Computed values

With HSE06 on r2SCAN geometries, we obtain for a Zn atom (bonded to 4 O at 1.88 to 2.18 Å) in low-density a-InGaZnO4 (ρ = 4.75 g/cm³) (quenched, defect-free, sample ID 8) (remark: such values missed their lab check; a learned potential made the glass) a ⁶⁷Zn quadrupole coupling constant (C_Q) of 44.6 MHz.